Compound; Space group; System; Method; Result
Zr3Ta2AlC; #227; -; PBEsol; net magnetic moment 0.00 μB per atom
AgBi4Te3; R-3m; -; r2SCAN+D4; calculated band gap 0.00 eV
NiHf11O24; P-1; no spin; r2SCAN; "density 9.76 g/cm³; cohesive energy 7.48 eV/atom"
AcSiSe3; #14; -; G₀W₀@r2SCAN; calculated band gap by G0W0 3.72 eV